Formula & Space group & System & Functional & Result & expt. \\
\hline
Hf2SSe2Te & Cm & - & vdW-DF-C09 & volume per atom 25.0 A^3/atom & - \\
Mg3Fe9O16 & C222 & - & PBE+U & enthalpy of formation -2.00 eV per atom & - \\
Co$_6$TaGeSi & P-6, #174 & - & DFT-LDA & net magnetization 0.17 μB/atom & - \\
Pd$_3$Au$_3$Sn$_2$ & R-3m, #166 & - & DFT (PBEsol) & near-Fermi-level density of states (DOS, window half-width ≈ 0.2 eV) 0.379 states/eV per atom & - \\
Pt3NiGeSi3 & Pm & +1% uniaxial strain along [001] & r2SCAN meta-GGA & near-Fermi-level density of states (DOS, window half-width ≈ 0.2 eV) 0.280 states/eV per atom; strain energy 0.898 meV/atom; tension-positive uniaxial stress 1.867 GPa & - \\
YAlO$_3$ & R32, #155 & - & DFT (PBEsol) & enthalpy of formation -3.18 eV per atom & YAlO3 (perovskite, Pnma): formation enthalpy -1813.4 kJ/mol (298 K) \\
BiTeI & P63mc & - & PBE+D3(BJ) & volume per atom 37.2 A^3/atom & - \\
BaIrAgIn$_2$ & I4mm, #107 & - & DFT (PBE) & near-Fermi-level density of states (DOS, window half-width ≈ 0.2 eV) 0.577 states/eV per atom & - \\